{"formula": "clean TiO2-terminated (001) surface of tetragonal SrTiO3", "case": "etch step HBr(g) → Br (on 1 Ti) + H (on 1 O) (HBr splitting its H-Br bond, starting over Ti and O), 1.21 nm² cell", "xc": "RPBE//r²SCAN+rVV10", "remark": "not checked against measurements", "reaction energy from the separated reactants to the product [eV]": -1.32}